Simulation summary

| Compound | Symmetry | Case | Method | Result |
|---|---|---|---|---|
| Rh2O3(II)-type Ga$_2$O$_3$ | - | (010)-plane biaxial strain: +0.5% | DFT-r2SCAN | energy relative to the unstrained cell 0.626 meV/atom; mean in-plane stress, positive in tension 2.117 GPa |
| MgSiO$_3$ post-perovskite | Cmcm | uniaxial strain ∥ [010]: -1% | rigid-ion Morse (force field) | energy relative to the unstrained cell 0.945 meV/atom; uniaxial stress, positive in tension -3.527 GPa |
| B2 VRu | Pm-3m | uniaxial strain ∥ [111]: +1.5% | PET-OMAD-S (machine-learned potential) | energy relative to the unstrained cell 2.271 meV/atom; uniaxial stress, positive in tension 3.724 GPa |
| BaSr3SbBr5 | Imm2 | -1.6% biaxial strain in the (010) plane | DFT-PBEsol | energy relative to the unstrained cell 3.112 meV/atom; mean in-plane stress, positive in tension -0.878 GPa |
| orthorhombic scandium aluminum nitride ScAlN$_2$ | Pmmn | uniaxial strain ∥ [100]: -1.5% | rSCAN | energy relative to the unstrained cell 3.607 meV/atom; uniaxial stress, positive in tension -7.770 GPa |
| zinc-blende GaSb | - | (111)-plane biaxial strain: +2.4% | LAK | energy relative to the unstrained cell 12.24 meV/atom; mean in-plane stress, positive in tension 2.470 GPa |
| monoclinic RbKCaSnO$_4$ | P2/m | +3% biaxial strain in (001), no Poisson relaxation | DFT-PBEsol | energy relative to the unstrained cell 17.45 meV/atom; mean in-plane stress, positive in tension 5.747 GPa |
| α-SnSe | - | +1.6% [100] uniaxial strain, lateral dimensions fixed | r2SCAN+rVV10 | energy relative to the unstrained cell 1.072 meV/atom; uniaxial stress, positive in tension 0.765 GPa |